First-principles data

compound; system; theory; remark; result
amorphous SiO₂ with 4.1 OH/nm²; "reaction C2H5O* → C2H4 + OH* at a full inhibitor layer of ethanol (bound by EtOH + OH* → C2H5O* + H2O; 3.4 per nm²), 1.45 nm² cell"; ωB97M-V//r2SCAN+rVV10; "r2SCAN+rVV10 missed its lab check on layers' densities and losses; one patch of a glass that a learned potential made; the slab has a lower form"; "activation barrier 2.68 eV; reaction energy (to the adsorbed products) 0.50 eV; reaction energy (to the separated products) 0.93 eV; desorption energy of the gaseous product 0.43 eV"
H-terminated Si(100)-(2×1), one H per surface dimer atom; "reaction Hf(MeCp)2Me2 → Hf(MeCp)2Me* + Me* (opening one of the surface's Si-Si bonds; Hf(MeCp)2Me2 = dimethylbis(methylcyclopentadienyl)hafnium), 1.18 nm² cell"; ωB97M-V//r2SCAN+rVV10; "r2SCAN+rVV10 missed its lab check on barriers; a lower path may exist; a structure isn't fully relaxed; crowded by its periodic images"; "activation barrier (from the adsorbed state) 1.96 eV; transition-state energy (relative to the separated reactants) 1.22 eV"
bare Si0.5Ge0.5(100), with buckled dimers (p(2×2)); reaction SiHCl3 → SiHCl2* + Cl*, 1.22 nm² cell; HSE06-D3(BJ)//r2SCAN+rVV10; "r2SCAN+rVV10 missed its lab check on barriers; a lower path may exist; one random arrangement of the alloy"; "activation barrier (from the adsorbed state) 0.37 eV; transition-state energy (relative to the separated reactants) -0.30 eV"